Compound, Space group, Functional, Result, measured
K3GdB2O6, Pnnm, r2SCAN shifted to the HSE06 gap, RI (long-wavelength limit) 1.64; optical dielectric constant 2.69; index of refraction at 589 nm 1.66; double refraction at long wavelengths 0.035; birefringence value (Δn) at λ = 589 nm 0.037; reciprocal dispersive power 53, -
Rb2Fr3Br5, C2/m, r2SCAN+rVV10 shifted to the HSE06 gap, RI (long-wavelength limit) 1.64; optical dielectric constant 2.69; index of refraction at 589 nm 1.66; double refraction at long wavelengths 0.002; birefringence value (Δn) at λ = 589 nm 0.002; reciprocal dispersive power 37, -
Sn3Bi2S6, C2/m, r2SCAN+rVV10 shifted to the HSE06 gap, "RI (long-wavelength limit) 3.92; optical dielectric constant 15.4; index of refraction at 589 nm 4.45; double refraction at long wavelengths 0.461; birefringence value (Δn) at λ = 589 nm 1.001; E_onset (direct absorption, α = 1/μm) 0.87 eV", -
Y2SrO4, Fd-3m, r2SCAN shifted to the HSE06 gap, "RI (long-wavelength limit) 1.83; optical dielectric constant 3.36; index of refraction at 589 nm 1.86; reciprocal dispersive power 40; E_onset (direct absorption, α = 1/μm) 5.57 eV; calculated absorption edge offset above E_g 0.29 eV", -
IrRhTa2Ge2, Pm, r2SCAN shifted to the HSE06 gap, "RI (long-wavelength limit) 3.97; optical dielectric constant 15.7; index of refraction at 589 nm 4.70; double refraction at long wavelengths 0.003; birefringence value (Δn) at λ = 589 nm 0.007; E_onset (direct absorption, α = 1/μm) 2.33 eV", -
ordered Cs0.75Na0.25Ge, Cmcm, r2SCAN shifted to the HSE06 gap, "RI (long-wavelength limit) 2.79; optical dielectric constant 7.76; index of refraction at 589 nm 3.83; double refraction at long wavelengths 0.097; birefringence value (Δn) at λ = 589 nm 0.754; E_onset (direct absorption, α = 1/μm) 1.88 eV", -
BiMgO2F, P4mm, r2SCAN shifted to the HSE06 gap+SOC, RI (long-wavelength limit) 1.97; optical dielectric constant 3.88; index of refraction at 589 nm 2.03; double refraction at long wavelengths 0.161; birefringence value (Δn) at λ = 589 nm 0.180; reciprocal dispersive power 21, -
Bi2Ca2Sr2Se, I4/mmm, r2SCAN shifted to the HSE06 gap+SOC, "RI (long-wavelength limit) 3.32; optical dielectric constant 11.0; index of refraction at 589 nm 3.62; double refraction at long wavelengths 0.194; birefringence value (Δn) at λ = 589 nm 0.194; E_onset (direct absorption, α = 1/μm) 0.75 eV", -
Sr2CmRuO6, P21/c, r2SCAN shifted to the HSE06 gap, "RI (long-wavelength limit) 2.54; optical dielectric constant 6.47; index of refraction at 589 nm 2.72; double refraction at long wavelengths 0.023; birefringence value (Δn) at λ = 589 nm 0.144; E_onset (direct absorption, α = 1/μm) 1.72 eV", -
K2TeI4Cl2, C2/m, r2SCAN+rVV10 shifted to the HSE06 gap, "RI (long-wavelength limit) 2.38; optical dielectric constant 5.68; index of refraction at 589 nm 2.84; double refraction at long wavelengths 0.454; birefringence value (Δn) at λ = 589 nm 0.950; E_onset (direct absorption, α = 1/μm) 2.40 eV", -
LaAuO2, P63/mmc, r2SCAN shifted to the HSE06 gap+SOC, RI (long-wavelength limit) 2.16; optical dielectric constant 4.67; index of refraction at 589 nm 2.25; double refraction at long wavelengths 0.064; birefringence value (Δn) at λ = 589 nm 0.098; reciprocal dispersive power 16, -
Tl6TeO6, R-3, r2SCAN shifted to the HSE06 gap, "RI (long-wavelength limit) 2.57; optical dielectric constant 6.60; index of refraction at 589 nm 2.84; double refraction at long wavelengths 0.045; birefringence value (Δn) at λ = 589 nm 0.080; E_onset (direct absorption, α = 1/μm) 2.66 eV", -
SnLiNaAs2, C2/m, r2SCAN+rVV10 shifted to the HSE06 gap, "RI (long-wavelength limit) 3.26; optical dielectric constant 10.6; index of refraction at 589 nm 3.58; double refraction at long wavelengths 0.698; birefringence value (Δn) at λ = 589 nm 0.555; E_onset (direct absorption, α = 1/μm) 0.57 eV", -
Sc2HoTl3Se6, C2/m, r2SCAN+rVV10 shifted to the HSE06 gap, "RI (long-wavelength limit) 2.87; optical dielectric constant 8.24; index of refraction at 589 nm 3.24; double refraction at long wavelengths 0.140; birefringence value (Δn) at λ = 589 nm 0.238; E_onset (direct absorption, α = 1/μm) 2.34 eV", -
C11H18N4O5SZn, P-1, r2SCAN+rVV10 shifted to the HSE06 gap, RI (long-wavelength limit) 1.66; optical dielectric constant 2.74; index of refraction at 589 nm 1.68; double refraction at long wavelengths 0.158; birefringence value (Δn) at λ = 589 nm 0.173; reciprocal dispersive power 42, -
SmPN3, C2/c, r2SCAN shifted to the HSE06 gap, "RI (long-wavelength limit) 2.32; optical dielectric constant 5.38; index of refraction at 589 nm 2.43; double refraction at long wavelengths 0.056; birefringence value (Δn) at λ = 589 nm 0.113; E_onset (direct absorption, α = 1/μm) 2.57 eV", -
CeOAt, P4/nmm, r2SCAN+rVV10 shifted to the HSE06 gap, RI (long-wavelength limit) 2.06; optical dielectric constant 4.23; index of refraction at 589 nm 2.10; double refraction at long wavelengths 0.088; birefringence value (Δn) at λ = 589 nm 0.096; reciprocal dispersive power 36, -
Rb2AuI5, I4mm, r2SCAN+rVV10 shifted to the HSE06 gap, "RI (long-wavelength limit) 3.22; optical dielectric constant 10.4; double refraction at long wavelengths 1.815; birefringence value (Δn) at λ = 589 nm 1.297; E_onset (direct absorption, α = 1/μm) 0.92 eV; calculated absorption edge offset above E_g 0.09 eV", -
C12H13BrO3, P21, r2SCAN+rVV10 shifted to the HSE06 gap, RI (long-wavelength limit) 1.73; optical dielectric constant 3.01; index of refraction at 589 nm 1.77; double refraction at long wavelengths 0.065; birefringence value (Δn) at λ = 589 nm 0.073; reciprocal dispersive power 32, -
C5H7N3O3, P21/c, r2SCAN+rVV10 shifted to the HSE06 gap, RI (long-wavelength limit) 1.75; optical dielectric constant 3.07; index of refraction at 589 nm 1.80; double refraction at long wavelengths 0.480; birefringence value (Δn) at λ = 589 nm 0.546; reciprocal dispersive power 22, -
Gd2SiO5, C2/c, r2SCAN shifted to the HSE06 gap, RI (long-wavelength limit) 1.81; optical dielectric constant 3.29; index of refraction at 589 nm 1.84; double refraction at long wavelengths 0.026; birefringence value (Δn) at λ = 589 nm 0.028; reciprocal dispersive power 55, Gd2SiO5 (P21/c): refractive index 1.85 (emission peak 430 nm)
Y11Nb3O24, P1, r2SCAN shifted to the HSE06 gap, RI (long-wavelength limit) 2.01; optical dielectric constant 4.05; index of refraction at 589 nm 2.05; double refraction at long wavelengths 0.053; birefringence value (Δn) at λ = 589 nm 0.058; reciprocal dispersive power 35, -
UTlNaF6, P-31c, r2SCAN+U shifted to the HSE06 gap, RI (long-wavelength limit) 1.52; optical dielectric constant 2.30; index of refraction at 589 nm 1.53; double refraction at long wavelengths 0.014; birefringence value (Δn) at λ = 589 nm 0.015; reciprocal dispersive power 49, -
BiSI, P21/m, r2SCAN shifted to the HSE06 gap+SOC, "RI (long-wavelength limit) 3.00; optical dielectric constant 9.01; index of refraction at 589 nm 3.55; double refraction at long wavelengths 0.382; birefringence value (Δn) at λ = 589 nm 0.659; E_onset (direct absorption, α = 1/μm) 1.56 eV", -